First-principles data

formula	space group	system	theory	remark	isotropic hyperfine parameter a(⁶⁹Ga) [MHz]	b(⁶⁹Ga) (axial hf term, A∥ = a + 2b) [MHz]
hexagonal GaN	-	defect pair of F incorporated on the N sublattice and Mg incorporated on the Ga sublattice, charge 0, spin 1/2, about C1 symmetry, nucleus: Ga with 4 N at 1.94 to 1.95 Å, 3.14 Å from the atom with the most spin	r²SCAN on HSE06 geometries	this charge is never the stable one; the isotropic part lacks core polarization; in a test radical the isotropic part was over 25% off the all-electron value	81.8	3.50
beta-Ga2O3	C2/m, #12	defect pair of S incorporated on the O sublattice and a Ga vacancy, charge 0, spin 1/2, on the Ga site with 4 O at a mean 1.84 Å and the O site with 3 Ga at a mean 1.87 Å, about C1 symmetry, nucleus: Ga with 6 O at 1.95 to 2.13 Å, 3.43 Å from the atom with the most spin	r²SCAN on HSE06 geometries	a lower, rearranged state exists; the isotropic part lacks core polarization; in a test radical the isotropic part was over 25% off the all-electron value	-31.3	0.31
GaInO4Zn	P2/m, #10	defect pair of Hf incorporated on the In sublattice and Zn on the Ga site, Ga and Zn ordered in rows, charge +1, spin 1/2, on the In site with 6 O at a mean 2.19 Å, about Cs symmetry, nucleus: Ga with 5 O at 1.88 to 1.99 Å, 1.94 Å from the atom with the most spin	HSE06 hybrid DFT	the isotropic part lacks core polarization	-67.4	1.10
zinc-blende GaP	F-43m	N on P's site next to O on P's site, charge 0, spin 1/2, about Cs symmetry, nucleus: Ga with 1 N at 2.05 Å and 2 P at 2.43 Å, with the most spin	HSE06 hybrid DFT	the isotropic part lacks core polarization	2344	77.0
zinc-blende GaAs	F-43m	Pd on Ga's site, charge -1, spin 1, about C3v symmetry, nucleus: Ga with 4 As at 2.45 to 2.47 Å, 3.95 Å from the atom with the most spin, mean of 6 alike	HSE06 hybrid DFT	the ground state is unsure; sensitive to the k-mesh; the isotropic part lacks core polarization	21.8	2.82